HSE06 gives Cs2SiF6 [Fm-3m] a mean electron effective mass of 0.52 m_e.

WC gives LuF3 [P63/mmc] a mean electron effective mass of 0.44 m_e.

PBEsol predicts that K2PbTa2O7 [I4/mmm] has a mean electron effective mass of 0.45 m_e.

r2SCAN gives Zn2SnGeN4 [Pmn21] (+0.75% biaxial strain in the (010) plane) a mean electron effective mass of 0.12 m_e.

HSE06 gives Sc2In3YN6 [P3m1] a mean electron effective mass of 0.52 m_e.

r2SCAN predicts that In2GaAlN4 [Imm2] (biaxially strained by +2% in the (001) plane, cell otherwise fixed) has a mean electron effective mass of 0.13 m_e.

r2SCAN gives LaCuF6 [R-3] a mean electron effective mass of 2.27 m_e.

mBEEF gives RbScGaF7 [Immm] a mean electron effective mass of 0.72 m_e.

vdW-DF2 gives BaLa2O4 [Cmcm] a mean electron effective mass of 0.78 m_e.

PBEsol predicts that Cu2Al2SeTe3 [C2] has a mean electron effective mass of 0.12 m_e.

BLYP+D3 gives Sr2CaNP [Imma] a mean electron effective mass of 0.22 m_e.

r²SCAN+D3(BJ) predicts that C14H12Cl6Si2 [P-1] (remark: doubtful: the cell isn't fully relaxed) has a mean electron effective mass of 2.58 m_e.

TASK gives CBr3F [Pnma] (remark: doubtful) a mean electron effective mass of 2.11 m_e.

r²SCAN+D3(BJ) gives C4H10N4O2 [P21/c] (+1.8% shear strain between [010] and [001]) a mean electron effective mass of 2.58 m_e.

r2SCAN gives B6P5As [Cm] (shear strain of +1.12% between the [001] and [010] directions) a mean electron effective mass of 0.30 m_e.

r2SCAN predicts that Na2Ta2Se3S [P3m1] (+1% biaxial strain in the (0001) plane) has a mean electron effective mass of 0.54 m_e.